| crystal | symmetry | case | functional | remark | result |
|---|---|---|---|---|---|
| La6Ge3S14 | P3 | electrons | HSE06 with spin–orbit coupling | - | Seebeck coefficient at 300 K (doping 1e+18 per cm³) -515 μV/K; Seebeck coefficient at 300 K (doping 1e+19 per cm³) -319 μV/K; Seebeck coefficient at 300 K (doping 1e+20 per cm³) -140 μV/K; Seebeck coefficient at 300 K (doping 1e+21 per cm³) -21 μV/K |
| N₄Ta₂Zn | Fd3̄m | free carriers (electrons) | r2SCAN with spin–orbit coupling | The undoped crystal's own electrons and holes change the coefficient by 10 μV/K or more up to 10¹⁸ per cm³ at 600 K and up to 10¹⁹ at 900 K, and the second set's often at heavier doping and lower temperature too. Those values hang on the gap, and on giving electrons and holes the same relaxation time. r2SCAN usually makes a gap too narrow. HSE06 gives these bands a gap of 1.10 eV | Seebeck coefficient at 300 K (doping 1e+18 per cm³) -366 μV/K; Seebeck coefficient at 300 K (doping 1e+19 per cm³) -181 μV/K; Seebeck coefficient at 300 K (doping 1e+20 per cm³) -57 μV/K |
| Cs₃F₆Tb | Fm3̄m | hole transport | r2SCAN with spin–orbit coupling | - | Seebeck coefficient at 300 K (doping 1e+18 per cm³) 730 μV/K; Seebeck coefficient at 300 K (doping 1e+19 per cm³) 532 μV/K; Seebeck coefficient at 300 K (doping 1e+20 per cm³) 335 μV/K; Seebeck coefficient at 300 K (doping 1e+21 per cm³) 156 μV/K |
| NaInCr₂O₈·2H₂O | C2/m | hole transport | r2SCAN with spin–orbit coupling | - | Seebeck coefficient at 300 K (doping 1e+18 per cm³) 686 μV/K; Seebeck coefficient at 300 K (doping 1e+19 per cm³) 489 μV/K; Seebeck coefficient at 300 K (doping 1e+20 per cm³) 296 μV/K; Seebeck coefficient at 300 K (doping 1e+21 per cm³) 134 μV/K |